First-principles data

rhombohedral lead disulfide (R-3m) by DFT (LDA) → calculated band gap 0.00 eV
InVO4 (Cmcm) by DD-RSH-CAM → calculated band gap 6.38 eV